Mn3Pb2Sc (P-3m1, trigonal) | LDA (remark: not the ground state) | DOS within ~0.4 eV of EF 1.078 states/eV per atom | spin polarization P close to the Fermi level 15.29 % | largest atomic spin magnetic moment 1.928 μ_B
AuCoFe3Ti (R3m, rhombohedral) | PBEsol (remark: doubtful) | DOS within ~0.4 eV of EF 0.902 states/eV per atom | spin polarization P close to the Fermi level -27.23 % | modulus of rigidity (Hill average) 102.4 GPa | isotropic Young's modulus in the Voigt–Reuss–Hill (VRH) scheme 262.3 GPa | highest zone-center phonon frequency of the computed cell 361.7 cm⁻¹ | largest atomic spin magnetic moment 1.975 μ_B